DFT results

crystal	symmetry	system	theory	remark	formation energy E_f [eV]
CdO4SnZn2	Pm	neutral zinc antisite on the tin site (Zn_Sn), 32-atom cell, μi = μi(pure element)	DFT-LDA	doubtful: it includes the strain energy of another functional's geometry	0.96
CN5Ta5V	P3m1	neutral vanadium vacancy (Vac_V), 48-atom cell, μi = μi(pure element)	r²SCAN	-	3.85
Ga2Sc5Te	Fmmm	neutral scandium vacancy (V_Sc) (12-fold site), 32-atom cell, μi = μi(pure element)	r2SCAN+SOC	doubtful: it includes the strain energy of another functional's geometry	1.65
Ag4CuIn	Cm	neutral indium vacancy (V_In) (13-fold site), 36-atom cell, μi = μi(pure element)	vdW-DF2	doubtful: it includes the strain energy of another functional's geometry	-0.96
Hf2S4Se2Zr	P-3m1	neutral selenium vacancy (V_Se), 36-atom cell, μi = μi(pure element)	r2SCAN+D3(BJ)	doubtful	3.54
Cs2PdCuCl6	I4/mmm	neutral Cs interstitial, 30-atom cell, from the pure elements	HSE	doubtful: it includes the strain energy of another functional's geometry	-0.29
Hf2Mn3Fe	R-3m	neutral Mn-on-Hf antisite, 24-atom cell, from the pure elements	GGA-PBEsol	-	1.35
Ga2PtZr	Pnma	neutral gallium vacancy (V_Ga) (next to 3 Ga, 2 Pt and 4 Zr), 32-atom cell, μi = μi(pure element)	HSE	doubtful: it includes the strain energy of another functional's geometry	2.47
Al2GaNiRh2Ti3	Amm2	neutral titanium vacancy (V_Ti) (site 2 of 2), 27-atom cell, μi = μi(pure element)	GGA-PBEsol	-	3.13
Ba3Ga4Ru4	I-42m	neutral interstitial oxygen atom (O_i), 33-atom cell, μi = μi(pure element)	r2SCAN+D3(BJ)-ATM	doubtful: it includes the strain energy of another functional's geometry	-2.84
Al7As6Sb	R3m	neutral arsenic vacancy (V_As) (site 5 of 6), 42-atom cell, μi = μi(pure element)	GGA-PBEsol	-	3.88
MgRhCu2	P4/mmm	neutral Cu vacancy, 32-atom cell, from the pure elements	HSE	doubtful: it includes the strain energy of another functional's geometry	1.36